First-principles data

formula	system	theory	d_min(F-Cu) [angstrom]	QTAIM (Bader) atomic charge of the F solute [e]	solute-induced expansion normal to the boundary (relative to the clean boundary) [angstrom]
F at the Σ5 (310)[001] symmetric tilt grain boundary in fcc Cu	substituting for Cu, 1.24 solute atoms per nm²	DFT (r2SCAN)	2.04	-0.77	0.00